Computed values

## CsK3Pd2Cl8 (Fmmm)
GGA-PBEsol results
average bond length from K to its 8 closest atoms: 3.254 angstrom